Formula & Case & Theory & Remark & ΔE$_{B}$(Ga 2p) with respect to the pristine-film Ga average [eV] \\
\hline
a-InGaZnO$_{4}$ model prepared by cooling at 270 K/ps & Ga atom (neighbours O at 1.77, 1.80, 1.87 and 1.88 Å; nearest metal In at 2.94 Å; 2.42 Å from the defect) at interstitial H (charge +1; as a hydroxyl; nearest metals Ga at 2.4 Å, Ga at 2.6 Å, In at 2.7 Å, In at 2.8 Å and Ga at 2.9 Å) & HSE06 ΔSCF on r²SCAN geometries & not checked against measurements; a learned potential made the glass; without the cell's charged background, about 0.2 eV higher per unit of positive charge & 0.37 \\